## Si-O bond breaking by H2F3⁻(aq) in SiO2 modeled as a Si(OH)2F-OSi(OH)3 cluster, 3 further explicit waters, etchant at 1 mol/L, associative path
ωB97M-V/C-PCM//B3LYP-D4 results
remark: this method missed its lab check
Gibbs energy of the product complex relative to the separated reactants (25 °C): -12.4 kJ/mol

## a-SiO2 (1 OH per 6 Si, Si36O75H6 supercell), reaction Si-O + HCl → Si-Cl + H-O of one molecule with one Si-O bond, at one 1.61 Å bond picked for a low product, with the attacked Si bonded to 4 O, and the leaving O to 2 Si at an angle of 141° to the bond
r²SCAN+rVV10 results
remark: barely checked against measurements; the glass is a bond-switching model; probably about 0.2 eV too low, to judge by coupled cluster on molecules
transition-state energy (relative to the free gas and the empty glass): 1.07 eV
activation barrier (from the molecule's lowest state beside the bond): 1.30 eV

## amorphous phase of In-Ga-Zn-O with 3:1:2 cation stoichiometry, O atom (bonded to 2 In and 2 Zn; 2.37 Å from the defect) at interstitial H (charge -1; as H on metal; nearest metals In at 1.7 Å, Zn at 2.4 Å, Zn at 2.4 Å, Zn at 2.5 Å and In at 2.8 Å)
HSE06 on r²SCAN geometries results
remark: such values missed their lab check; a learned potential made the glass; usually not the lowest form at this charge; the sign means little, as η is near 1
quadrupole coupling C_Q of ¹⁷O: 2.63 MHz

## aqueous [Ru(NH2OH)3(H2O)3]³⁺, octahedral, doublet, ligand bound by 2 O on N and 1 amine N, protonated at O on N and amine N ×2; ligand, in any protonation state: hydroxylamine
B3LYP-D4/C-PCM with no outer waters results
O-H bond length of the most positive H: 0.973 Å
zero-point energy: 554.6 kJ/mol
coordination number of Ru: 6

## low-density amorphous InGaZnO4 (5.24 g/cm³), O atom (bonded to 2 In and 1 Zn; 3.17 Å from the defect) at an O vacancy (charge 0; the missing O was bonded to 1 In, 1 Ga and 1 Zn; nearest metals In at 1.4 Å, Ga at 1.4 Å, Zn at 2.6 Å, Zn at 3.4 Å and Zn at 3.5 Å)
r2SCAN results
remark: such values missed their lab check; a learned potential made the glass; the sign means little, as η is near 1
quadrupole coupling C_Q of ¹⁷O: 5.44 MHz
field-gradient asymmetry η: 0.90

## aqueous-phase deprotonation reaction C6H6N3⁺ → C6H5N3 + H⁺, ligand, in any protonation state: benzotriazole
DLPNO-CCSD(T)/CBS//B3LYP-D4 plus ωB97M-V/SMD solvation with no outer waters and a literature proton hydration energy results
remark: the same calculation in ωB97M-V/SMD missed its lab check; the method's mean absolute error on like measurements is 3.2 log units
pKa at 25 °C: -2.8

## am-HfO2 with a surface OH concentration of 6.7 per nm², surface Hf atom (bonded to 5 O, and to O and Cl of the adsorbate; 3.0 Å below the adsorbate-free surface's top heavy atom) beside reacted SOCl2 (split into ClO2S (with O from the slab, on Hf) and Cl (on Hf)), coverage 0.84 per nm²
PBEsol ΔSCF on r²SCAN+rVV10 geometries results
remark: its lab check passed, but had no case like this; one small patch, and a learned potential made the glass; other products may be lower; less sure for a transition metal in a compound
core-level Hf 4f7/2 binding-energy shift (relative to the substrate's own line): 0.51 eV

## amorphous Al2O3 film surface with an areal OH density of 7.2/nm², reaction O-H* + SiMe(NMe2)3 → O-SiMe(NMe2)2* + HNMe2 (SiMe(NMe2)3 = tris(dimethylamino)(methyl)silane), 1.11 nm² cell
optB88-vdW//r²SCAN+rVV10 results
remark: not checked against measurements; one patch of a glass that a learned potential made; the gaseous product is hardly bound there; the slab has a lower form
reaction energy (from the separated reactants to the adsorbed products): -0.59 eV

## gaseous GeH3(OiPr), name: isopropoxygermane
r²SCAN-D4//ωB97X-D3(BJ) results
remark: not checked against measurements; the ion is at best metastable
adiabatic electron affinity: -0.43 eV
anion vertical detachment energy: 1.31 eV

## TaPt3 (Pmmn), r2SCAN structure, axes a < c < b
PBEsol + Boltzmann transport with a constant mean free path results
remark: the same calculation in r2SCAN missed its lab check; so anisotropic that a polycrystal's value can lie far from the mean
apparent carrier density from the size of the mean Hall coefficient at 295 K: 2.55 ×10²² cm⁻³
Hall mobility at 295 K per nm of mean free path: 1.58 cm²/(V s)

## clean (110) surface of tungsten, MoCl5 adsorbed on a full inhibitor layer of HCOOH (bound by HCOOH → CHO2* + ½ H2; 7.4 per nm²), less one molecule per cell,, 1.48 nm² cell
transition-state theory on optB88-vdW//r²SCAN+rVV10 results
remark: not checked against measurements; with estimated vibrations
Arrhenius activation energy of molecular desorption (400 °C): 1.89 eV
log10 of the rate constant of molecular desorption in s⁻¹ (250 °C): 0.4
log10 of the rate constant of molecular desorption in s⁻¹ (400 °C): 4.5
log10 of the rate constant of molecular desorption in s⁻¹ (550 °C): 7.1

## gas-phase dissociation AlH3(C2H4)⁺ (rearranged) → AlH3 + C2H4⁺
ωB97M-V//ωB97X-D3(BJ) results
remark: not checked against measurements
dissociation energy at 0 K: 3.02 eV